First-principles data

GGA-PBEsol run on MoV2TaC4 (#25) finished: minimum optical phonon frequency ω_min at the Γ point (imaginary modes negative) = 126.8 cm⁻¹
GGA-PBEsol run on MgCN2 (#166), -1% uniaxial strain along [11-20] finished: minimum optical phonon frequency ω_min at the Γ point (imaginary modes negative) = 254.7 cm⁻¹, average κL at 300 K = 22.93 W/m·K, κ_lat ⊥ c at 300 K = 21.57 W/m·K, direction-averaged lattice contribution to the thermal conductivity at 300 K with every element isotopically pure = 23.60 W/m·K
MACE-MPA-0 (machine-learned potential) run on Ba2SrGa2 (#164) finished: minimum optical phonon frequency ω_min at the Γ point (imaginary modes negative) = 56.36 cm⁻¹
GGA-PBEsol run on LaPd4Zn (#65), -4.5% biaxial strain in the (100) plane finished: minimum optical phonon frequency ω_min at the Γ point (imaginary modes negative) = 50.12 cm⁻¹
GGA-PBEsol run on NaGaO2 (#122), -3% biaxial strain in the (100) plane, other dimensions held finished: minimum optical phonon frequency ω_min at the Γ point (imaginary modes negative) = 161.2 cm⁻¹, relative permittivity εr (electronic contribution, averaged over directions) = 3.202, orientationally averaged refractive index in the long-wavelength limit = 1.789
EAM (force field) run on β-NiAl, +1.5% shear strain between [110] and [001] finished: minimum optical phonon frequency ω_min at the Γ point (imaginary modes negative) = 314.0 cm⁻¹
GFN1-xTB (tight binding) run on Al4PAs2Sb (#115) finished: minimum optical phonon frequency ω_min at the Γ point (imaginary modes negative) = -38.09 cm⁻¹
r²SCAN run on ordered AlAs0.4Sb0.6 (#160), on the lattice of Ga5As2Sb3 finished: minimum optical phonon frequency ω_min at the Γ point (imaginary modes negative) = 42.27 cm⁻¹